- delafossite copper indium oxide in R-3m, carriers: holes: PBEsol, with the gap widened to HSE06's optical dielectric constant ε∞ with the gap opened to match HSE06 4.8, static permittivity εs (HSE06-corrected band gap) 8.1
- AgZn2GaSe4 in I-42m, carriers: electrons: PBEsol, with the gap widened to HSE06's optical dielectric constant ε∞ with the gap opened to match HSE06 6.8, static permittivity εs (HSE06-corrected band gap) 9.8
- GaO in Pbca, carriers: electrons: PBEsol, with the gap widened to HSE06's optical dielectric constant ε∞ with the gap opened to match HSE06 4.1, static permittivity εs (HSE06-corrected band gap) 8.7
- 3C-gallium monophosphide, carriers: holes: PBEsol, with the gap widened to HSE06's optical dielectric constant ε∞ with the gap opened to match HSE06 9.5, static permittivity εs (HSE06-corrected band gap) 11.5
- InAl3Sb4 in P3m1, carriers: holes: PBEsol, with the gap widened to HSE06's optical dielectric constant ε∞ with the gap opened to match HSE06 11.5, static permittivity εs (HSE06-corrected band gap) 12.9
- Zn2Ga3RhO8 in R-3m, carriers: electrons: PBEsol, with the gap widened to HSE06's optical dielectric constant ε∞ with the gap opened to match HSE06 4.1, static permittivity εs (HSE06-corrected band gap) 10.4
- ZnBe3Se4 in P-43m: PBEsol, with the gap widened to HSE06's optical dielectric constant ε∞ with the gap opened to match HSE06 5.7, static permittivity εs (HSE06-corrected band gap) 7.9
- SmBi3O6 in R3: PBEsol, with the gap widened to HSE06's (remark: 4f levels left out) optical dielectric constant ε∞ with the gap opened to match HSE06 5.5, static permittivity εs (HSE06-corrected band gap) 29.5
- LiAl3GeSb2 in Imm2, carriers: holes: PBEsol, with the gap widened to HSE06's optical dielectric constant ε∞ with the gap opened to match HSE06 11.9, static permittivity εs (HSE06-corrected band gap) 14.0
- cubic BAs in F-43m, carriers: both: PBEsol, with the gap widened to HSE06's optical dielectric constant ε∞ with the gap opened to match HSE06 8.8, static permittivity εs (HSE06-corrected band gap) 8.9
- wurtzite gallium mononitride, carriers: holes: PBEsol, with the gap widened to HSE06's optical dielectric constant ε∞ with the gap opened to match HSE06 5.2, static permittivity εs (HSE06-corrected band gap) 9.8
- CuAlTeSe in P2221, carriers: electrons: PBEsol, with the gap widened to HSE06's optical dielectric constant ε∞ with the gap opened to match HSE06 7.4, static permittivity εs (HSE06-corrected band gap) 9.3
- HfI2 in P63/mmc, carriers: holes: PBEsol, with the gap widened to HSE06's optical dielectric constant ε∞ with the gap opened to match HSE06 11.2, static permittivity εs (HSE06-corrected band gap) 11.2
- InSbSe3 in Pnma: PBEsol, with the gap widened to HSE06's optical dielectric constant ε∞ with the gap opened to match HSE06 11.9, static permittivity εs (HSE06-corrected band gap) 28.9
- palladium(IV) oxide in Fd-3m, carriers: electrons: PBEsol, with the gap widened to HSE06's optical dielectric constant ε∞ with the gap opened to match HSE06 6.2, static permittivity εs (HSE06-corrected band gap) 8.9
- wurtzite GeSi, carriers: holes: PBEsol, with the gap widened to HSE06's optical dielectric constant ε∞ with the gap opened to match HSE06 13.1, static permittivity εs (HSE06-corrected band gap) 13.1